According to LDA + Landauer transport, Co solute at the (11$\bar{2}$2)[1$\bar{1}$00] STGB in hcp Ru (substituting for Ru, 1.06 solute atoms per nm²) (remark: the same calculation in r2SCAN missed its lab check on pure metals' clean boundaries; what a magnetic solute adds depends strongly on the functional; the functionals differ on the solute's moment; may not be converged; its magnetic state is unsure) has a specific resistance added to the clean boundary's of 0.015 fΩ m², a specific resistance of 0.405 fΩ m², a mean electron reflection probability of 40.5 % and a Landauer conductance per area of 0.9990 ×10¹⁵ S/m².

According to r2SCAN + Landauer transport, Si in bcc Mo (at the Σ7 (321)[$\bar{1}$11] STGB) (substituting for Mo, 1.08 solute atoms per nm²) (remark: this method missed its lab check on pure metals' clean boundaries; may not be converged) has a specific resistance added to the clean boundary's of 0.082 fΩ m², a specific resistance of 0.848 fΩ m², a mean electron reflection probability of 50.3 % and a Landauer conductance per area of 0.5928 ×10¹⁵ S/m².

According to r2SCAN + Landauer transport, interstitial C at the asymmetric 35.4° grain boundary (1 -4 1)/(-11 -4 5) (Σ27) in fcc Cu (site ranked 1 of 65 from the most stable by a learned potential, 1.23 solute atoms per nm²) (remark: this method missed its lab check on pure metals' clean boundaries; the solute changed the boundary's structure) has a specific resistance added to the clean boundary's of 0.114 fΩ m², a specific resistance of 0.281 fΩ m², a mean electron reflection probability of 24.1 % and a Landauer conductance per area of 0.8581 ×10¹⁵ S/m².